Simulation summary

According to r2SCAN, tetragonal Ti₂FeNiPt₂Ga₂ (space group No. 115) has a total magnetic moment per atom of 0.0 μB/atom.

At the r²SCAN+U level, orthorhombic CuNi₃O₄ (space group No. 65) shows a total magnetic moment per atom of 0.0 μB/atom.

At the r²SCAN+rVV10 level, CuCr(NH3)4O4 (space group C2/c) shows a total magnetic moment per atom of 0.0 μB/atom.

At the r2SCAN level, tetragonal La₉YIn₂ (space group No. 123) shows a total magnetic moment per atom of 0.0 μB/atom.

At the r2SCAN level, monoclinic Sr₂AgPuO₆ (space group No. 12) shows a total magnetic moment per atom of 0.0 μB/atom.

According to r²SCAN+U+rVV10, trigonal KCr₂Cl₆ (space group No. 162) has a total magnetic moment per atom of 0.8 μB/atom.

At the r²SCAN+U level, trigonal KZnPuBr₆ (space group No. 163) shows a total magnetic moment per atom of 0.6 μB/atom.

At the r²SCAN+rVV10 level, monoclinic Tl₃AcU₂Te₆ (space group No. 12) shows a total magnetic moment per atom of 0.0 μB/atom.

At the r²SCAN+U level, ferrocolumbite (FeNb₂O₆) shows a total magnetic moment per atom of 0.0 μB/atom.

According to r2SCAN, monoclinic RbNpF₅ (space group No. 15) has a total magnetic moment per atom of 0.0 μB/atom.

According to r2SCAN, orthorhombic Ti₈MoSb₂ (space group No. 71) has a total magnetic moment per atom of 0.0 μB/atom.

According to r2SCAN, TaMnAl (space group R-3m) has a total magnetic moment per atom of 0.0 μB/atom.

At the r2SCAN level, tetragonal CoPdZn₂ (space group No. 123) shows a total magnetic moment per atom of 0.0 μB/atom.

According to r2SCAN, tetragonal Co₁₄RhIr (space group No. 123) has a total magnetic moment per atom of 1.8 μB/atom.

At the r2SCAN level, RbCr(SeO4)2 (space group P-3) shows a total magnetic moment per atom of 0.0 μB/atom.

According to r²SCAN+U, trigonal LiAlVF₆ (space group No. 163) has a total magnetic moment per atom of 0.0 μB/atom.

At the r²SCAN+rVV10 level, monoclinic Ba₆SnN₂ (space group No. 15) shows a total magnetic moment per atom of 0.0 μB/atom.

According to r2SCAN, LiAgZnF6 (space group P42nm) has a total magnetic moment per atom of 0.0 μB/atom.

At the r²SCAN+rVV10 level, monoclinic C₁₄H₁₂CuN₄O₄ (space group No. 15) shows a total magnetic moment per atom of 0.0 μB/atom.

According to r2SCAN, tetragonal Fe₅GaGe₂ (space group No. 139) has a total magnetic moment per atom of 1.7 μB/atom.

According to r2SCAN, rhombohedral Tl₂UOs₃O₁₂ (space group No. 166) has a total magnetic moment per atom of 0.0 μB/atom.

According to r²SCAN+U, cubic Sr₂MnZrO₆ (space group No. 225) has a total magnetic moment per atom of 0.0 μB/atom.

According to r²SCAN+U, CuMn2O6 (space group P-31m) has a total magnetic moment per atom of 0.3 μB/atom.

According to r²SCAN+rVV10, CsUOBr4 (space group C2/m) has a total magnetic moment per atom of 0.0 μB/atom.